| crystal | space group | functional | remark | formation energy [eV atom⁻¹] |
|---|---|---|---|---|
| tetragonal HfZrSe4 | I4_1/a | PBE | - | -1.1 |
| monoclinic Ir2PtNiSi4 | Pm | SCAN | doubtful: it includes the strain energy of another functional's geometry | -0.7 |
| orthorhombic CaSrTi2O6 | Pmm2 | r2SCAN | doubtful: it includes the strain energy of another functional's geometry | -3.4 |
| tetragonal Ca2ZnAs2 | I4/mmm | r2SCAN | doubtful: it includes the strain energy of another functional's geometry | -1.0 |
| monoclinic Sc4PO4Cl | C2/m | LDA | - | -3.1 |
| hexagonal BiTaSe4 | P-6m2 | rev-vdW-DF2 | doubtful: it includes the strain energy of another functional's geometry | -0.3 |
| CaPbSe2 | R-3m | MACE-MPA-0 (machine-learned potential) | - | -1.3 |
| ScInN2 | P4/mmm | SevenNet-l3i5 (machine-learned potential) | - | -0.8 |
| monoclinic Ge2SSe3 | C2 | r2SCAN | doubtful: it includes the strain energy of another functional's geometry | -0.3 |
| ScIn2Ga3N6 | P31m | MACE-MPA-0 (machine-learned potential) | - | -0.5 |
| trigonal In2AlN2As | P3m1 | PET-MAD-S 1.6 (machine-learned potential) | - | -0.2 |
| orthorhombic Cr2MoN3 | Immm | PBEsol | doubtful: it includes the strain energy of another functional's geometry | -0.7 |
| trigonal MgZnSSe | P3m1 | AM05 | doubtful: it includes the strain energy of another functional's geometry | -1.0 |
| cubic Al4MgZnS8 | F-43m | PBEsol | - | -1.1 |
| monoclinic HfZr7N8 | C2/m | MACE-MPA-0 (machine-learned potential) | - | -1.8 |
| trigonal KBa2Ta3O9 | P-3m1 | PBEsol | - | -3.0 |